With ωB97X-D3(BJ), we obtain for gaseous SeCl4⁺ (doublet, in loosely held pieces, cation of: selenium tetrachloride) a shortest d(Se–Cl) of 2.095 Å.
With r2SCAN, we obtain for an unsupported nanowire of diameter 0.81 nm with its axis along [100], made of NbAs (space group I4_1md) (10 atoms per repeat, as Nb5As5) a fraction of bulk bonds broken in the ideal cut (bond cutoff 3.16 Å) of 27 % and a ratio of undercoordinated to total atoms N_uc/N_tot for the ideal bulk truncation of 80 %.
Calculations on wurtzite AlN co-doped with Zn (8.33% of cation sites) and Zr (8.33% of cation sites) ((0001) film at -3% biaxial strain, one quasi-random Al40Zn4Zr4N48 cell) with r2SCAN+rVV10 yield a mean in-plane Born effective charge of N (plane normal to c) of -2.61 e and a mean Z*_33 of N (3 ∥ c) of -2.78 e.
With r2SCAN molecular dynamics, we obtain for one impact of a neutral 25 eV H atom on monolayer MoS2 (incident along the normal, aimed at a point 0.1 Å from the highest Mo atom, on a line that passes 1.77 Å from S at the top and 1.80 Å from S at the top, slab at 0 K) (remark: one trajectory, not a mean) a maximum depth reached by the incident H (zero at the highest slab atom, positive into the slab) of 0.77 Å, a r_min(projectile–Mo) over the trajectory of 0.80 Å, a r_min(projectile–S) over the trajectory of 1.59 Å, a maximum S recoil energy in the slab of 0.13 eV and a maximum Mo recoil energy in the slab of 1.02 eV.
With rev-vdW-DF2, we obtain for AlClF2 adsorbed on IrAl(110) exposing both Al and Ir atoms (remark: this method missed its lab check on binding energies) a free energy of adsorption with harmonic vibrational contributions at 200 °C and 10 Pa of -0.86 eV, a free energy of adsorption with harmonic vibrational contributions at 300 °C and 10 Pa of -0.59 eV and a free energy of adsorption with harmonic vibrational contributions at 400 °C and 10 Pa of -0.32 eV.
Calculations on a Zn atom (neighbours O at 1.93, 1.94, 1.96 and 1.97 Å; nearest metal Zn at 2.78 Å; 4.0 Å from the defect) at an O vacancy (charge +1; the missing O was bonded to 1 Ga and 3 Zn; nearest metals Zn at 2.0 Å, Zn at 2.1 Å, Zn at 2.3 Å, Zn at 3.0 Å and Ga at 3.0 Å) in amorphous Ga-Zn oxide (Ga:Zn = 1:2) with HSE06 on r2SCAN geometries (remark: not checked against measurements; a learned potential made the glass; the isotropic part lacks core polarization; this form is never the stable one in HSE06) yield an A_iso(⁶⁷Zn) of -8.5 MHz, a ⁶⁷Zn hyperfine tensor eigenvalue closest to zero of -8.1 MHz, a zinc-67 principal hyperfine parameter A of intermediate magnitude of -8.4 MHz and a principal value of A(⁶⁷Zn) with the largest magnitude of -9.0 MHz.
Calculations on bis(ethylcyclopentadienyl)ruthenium adsorbed on a full inhibitor layer of acetic acid (bound by AcOH + OH* → C2H3O2* + H2O; 5.6 per nm²), less one molecule per cell, on Cu2O(100) surface bearing 5.6 bridging OH groups per nm², representing the native oxide of copper (1.43 nm² cell) with HSE06-D3(BJ)//r2SCAN+rVV10 (remark: not checked against measurements) yield a ΔE_ads for the molecularly adsorbed state (negative = stable) of -0.80 eV.
With RPBE on rescaled rev-vdW-DF2 geometries, we obtain for Br_Ti in C49-TiSi2(021) (Si termination, site depth 4.2 Å) (axes a < c < b, Br relaxes off the site) (remark: the same calculation in rev-vdW-DF2 missed its lab check on pure metals; the real surface would probably be partly covered by its own adatoms) an E_sub (Br from HBr(g) − ½H2(g), Ti to Ti(s)) of 7.12 eV.
With optB88-vdW//rev-vdW-DF2, we obtain for the dissociation of adsorbed Rh(C2H5)(CO)2 into adsorbed Rh(C2H4)(CO)2 and H on the Al/Rh-terminated RhAl(110) surface (remark: this method puts whole depositions too far uphill) a ΔE of reaction with adsorbates at infinite separation of -0.52 eV.
With ωB97M-V/SMD//B3LYP-D4, we obtain for the first intermediate in the aqueous cleavage of the Ge-Ge bond of Ge(OH)3-GeH3 (a cluster model of germanium) by F⁻ (3 further explicit waters, etchant at 1 mol/L, associative path; at this point: adduct) a Wiberg bond index of the Ge–Ge bond to the leaving group of 0.89, a central Ge atomic charge (IAO) of 1.38 e, an intrinsic atomic orbital (IAO) charge of the departing germanium of 0.23 e and a Wiberg bond index of the newly formed Ge–F bond of 0.38.
With r2SCAN, we obtain for a Zn atom (neighbours O at 1.95, 1.96, 1.98 and 2.00 Å; nearest metal Zn at 2.75 Å; 4.33 Å from the defect) at an O vacancy (charge +1; the missing O was bonded to 1 Ga and 3 Zn; nearest metals Ga at 1.7 Å, Zn at 1.8 Å, Zn at 2.8 Å, Zn at 2.8 Å and Zn at 3.1 Å) in amorphous Ga-Zn-O with Ga:Zn = 1:5 (remark: not checked against measurements; a learned potential made the glass; the isotropic part lacks core polarization; this form is never the stable one in HSE06) an A_iso(⁶⁷Zn) of 12.1 MHz, a ⁶⁷Zn hyperfine tensor eigenvalue closest to zero of 10.9 MHz, a zinc-67 principal hyperfine parameter A of intermediate magnitude of 11.4 MHz and a principal value of A(⁶⁷Zn) with the largest magnitude of 14.1 MHz.
With LAK on r2SCAN geometries, we obtain for a Ga atom (bonded to 5 O; 3.70 Å from the defect) at an O vacancy holding one H (charge +1; as H on metal; the missing O was bonded to 1 In and 3 Zn; nearest metals Zn at 2.0 Å, Zn at 2.1 Å, Zn at 2.4 Å, In at 2.5 Å and In at 3.0 Å) in a-In–Ga–Zn–O with cation ratio In:Ga:Zn = 3:1:1 (remark: such values missed their lab check; a learned potential made the glass) a C_Q (e²qQ/h) of ⁷¹Ga of 15.0 MHz.
Calculations on a C atom (bonded to 3 H and C; one of 4 alike) of gaseous diisopropylamine (HNiPr2) (isolated molecule) with HSE06 ΔSCF on r2SCAN+rVV10 geometries yield a C 1s XPS binding energy on the vacuum scale with single-line experimental calibration of 290.34 eV and a shift in C 1s core ionisation energy relative to carbon attached to 4 H in CH4 gas of -0.50 eV.
Calculations on neutral Si–O bond hydrolysis in Si(OH)F2–OSi(OH)3 (SiO2 cluster model) in water (3 further explicit waters, in pure water, associative path) with ωB97M-V/SMD//B3LYP-D4 (remark: this method missed its lab check) yield an E_el(reactant complex) − E_el(separated reactants) of -58.9 kJ mol⁻¹, an electronic energy ΔE of the first TS (formation of the silicon-oxygen bond) with the isolated reactants as zero of -42.4 kJ mol⁻¹, an electronic energy of adduct IM1 with respect to the separated reactants of -49.9 kJ mol⁻¹, an electronic energy of the second transition state (hydrogen transfer) with respect to the isolated reactants of -31.1 kJ mol⁻¹, an E_elec rel. to isolated reactants (2nd intermediate, adduct) of -46.0 kJ mol⁻¹ and an electronic energy of the third saddle point (H transfer) relative to the separated-reactant limit of -27.6 kJ mol⁻¹.
With ωB97M-V//r2SCAN+rVV10, we obtain for the reaction La* + 3 Hhfac(g) → La vacancy holding 3 H + La(hfac)3(g) at a top La atom (originally bonded to 6 O) on bare hexagonal La2O3(0001) (1.20 nm² cell) (remark: r2SCAN+rVV10 missed its lab check on which materials etch) an energy of the overall reaction per atom removed of -2.49 eV.
With HSE06, we obtain for cobalt substituting for silicon in 4H-SiC (space group P6_3mc) (4H polytype, charge -1, spin 2, on the hexagonal site of Si, about Cs symmetry, nucleus: C with 3 Si at 1.84 to 1.85 Å and 1 Co at 2.00 Å, 2.0 Å from the atom with the most spin) (remark: the ground state is unsure) an A(¹³C) principal value (smallest in magnitude) of 5.71 MHz, a principal ¹³C hyperfine coupling constant of intermediate magnitude of 6.56 MHz, a ¹³C hyperfine tensor eigenvalue with the largest absolute value of 16.9 MHz and a core-polarization contribution to the ¹³C isotropic hyperfine coupling constant of -3.75 MHz.
With harmonic transition-state theory on r2SCAN+rVV10//rev-vdW-DF2, we obtain for the reaction RuF* → Ru* + F* on Ru(0001) precovered with 11.8 O per nm² (1.02 nm² cell) (remark: the same calculation in rev-vdW-DF2 missed its lab check on clean surfaces' barriers; the products may have a lower form, or attract) a log10 of the site-normalized backward rate constant in s⁻¹ at unit coverages, 300 °C of 11.6.
With PBEsol on HSE06 geometries, we obtain for an arsenic–fluorine defect pair (As_Si–F_i) in α-quartz SiO2 (space group P3_221) (charge -1, spin 1/2, about C1 symmetry, nucleus: Si with 4 O at 1.59 to 1.63 Å, 3.04 Å from the atom with the most spin) (remark: this charge is never the stable one) a Voronoi atomic spin population ρ of 0.003 electrons.
With r2SCAN+rVV10, we obtain for polar orthorhombic (Pca21) HfO2 with La on 6.25% of the cation sites, Ce on 3.12% of the cation sites and compensating vacancies on 1.56% of the O sites (stress-free, one quasi-random Hf29La2CeO63 cell) (remark: not checked against measurements) an average high-frequency dielectric constant ε_∞ of 4.79.
With transition-state theory on r2SCAN+rVV10, we obtain for the reaction SiH3CH3(g) → SiH2CH3* + H* (dissociative adsorption) at the two atoms of one dimer (bare Si and bare Si) on biaxially strained (+1.5%) clean Si(001)-(2×1) (2.44 nm² cell) (remark: this method missed its lab check on barriers) a log10 of the rate constant in s⁻¹ from the adsorbed state at 800 °C of 11.0 and a log10 of the rate constant in s⁻¹ from the adsorbed state at 1000 °C of 11.2.
Calculations on O_i in the W(110)-electrode/amorphous HfO2/W(110)-electrode stack with 6.2 nm⁻² of excess O (1.3 Å from the electrode's outer plane at interface 1, 8.8×10¹³ per cm²) with r2SCAN (remark: one site in one model) yield a ΔN_Bader of the electrode due to the defect (positive for electrons gained) of -1.00, a nearest-neighbour distance of the O atom (O–W) of 2.03 Å and a q_B(O), the net Bader charge of -1.14 e.
Calculations on on Co(0001), the step BHOC(CH3)(CHC(CH3)(O))(a) → acac(a) + BH(a) (acac: acetylacetonate) with rev-vdW-DF2 (remark: this method missed its lab check) yield an activation barrier relative to the adsorbed reactant of 1.13 eV.
With scalar-relativistic LDA, we obtain for an isolated neutral Ar–Ni atom pair (lowest electronic state found, head-on collision, by centre-of-mass energy) (remark: not checked against measurements) an internuclear separation at closest approach for E = 1 eV of 1.660 Å, an internuclear separation at closest approach for E = 3 eV of 1.542 Å, an internuclear separation at closest approach for E = 10 eV of 1.357 Å, an internuclear separation at closest approach for E = 30 eV of 1.147 Å, an internuclear separation at closest approach for E = 100 eV of 0.894 Å and an internuclear separation at closest approach for E = 300 eV of 0.691 Å.
With HSE06 (relaxed in HSE06), we obtain for O interstitial defect in a low-density amorphous InGaZnO4 network (5.24 g cm⁻³) (at a site where it rests at charge 0 as a peroxide ion, with O bonded to Ga at 1.93 Å, In at 2.28 Å, and O bonded to Zn at 1.96 Å, In at 2.22 Å) (remark: a learned potential made the glass; not checked against measurements, and a related check on crystals missed; one site in one model) a (0/-2) CTL above the VBM of 1.57 eV.